## B20 RuSi, B_{i}
r2SCAN results
net atomic charge of B from Bader analysis, defect charge state +3: -1.09 e

## Si2CN4 in Aea2, B on C's site
r2SCAN results
net atomic charge of B from Bader analysis, defect charge state -1: 2.26 e